DFT results

MACE-MPA-0 (machine-learned potential) run on PbMgSeTe [R3m] finished: mean atomic volume = 28.3 Å³ per atom